Q: What does DFT-HSE06 give for Hg2MgSTe2 (I-4m2) (+0.5% (110) biaxial strain)?
A: The theoretical minimum vertical band gap is 0.940 eV, the elastic strain energy is 0.194 meV per atom and the mean biaxial stress (tension positive) is 0.208 GPa.

Q: What does DFT-r2SCAN give for Al6VCrMn8 (I4/mmm) (remark: doubtful)?
A: The density of states N(E) averaged over approximately E_F ± 0.4 eV is 0.533 states/eV per atom, the spin polarisation near the Fermi level is -29.43 %, the G_H is 64.89 GPa, the Young's modulus E in the Hill approximation is 156.1 GPa, the c11 is 213.3 GPa and the c12 is -15.66 GPa.

Task: estimate the HSE12 result for LaFe2Zn2C (P4/mmm) (on the lattice of LaRu2Zn2C) (remark: doubtful).
Answer: c11 15.85 GPa, c12 137.0 GPa, c13 62.89 GPa, c33 199.5 GPa and c44 72.62 GPa

Task: estimate the DFT-PBEsol result for PdFeCl4 (I-4) (AFM ↑↓↑↓).
Answer: net spin moment 0.00 μ_B/atom

Task: estimate the r2SCAN+rVV10 result for PbSrPBr (R3m).
Answer: hole conductivity effective mass (directional harmonic mean) 0.815 m_0

Q: What does DFT-r2SCAN give for CdHfF6 (P3) (remark: doubtful: it includes the strain energy of another functional's geometry)?
A: The energy difference ΔE with respect to the R-3 ordered configuration is 74.26 meV per atom.

Task: estimate the BEEF-vdW result for NiAl2Se4 (C2/m) (in the NiCo2Se4 lattice).
Answer: density of states N(E) averaged over approximately E_F ± 0.2 eV 0.416 states/eV per atom

Task: estimate the DFT-PBEsol result for Mg2SnCdSe4 (C2/m) (+1.5% (010) biaxial strain).
Answer: elastic strain energy 3.346 meV per atom and mean biaxial stress (tension positive) 1.630 GPa